Simulation summary

Formula & Space group & Functional & Nearest neighbours (Si–O) [Å] \\
\hline
stishovite (SiO2) & P42/mnm & r2SCAN & 1.76 \\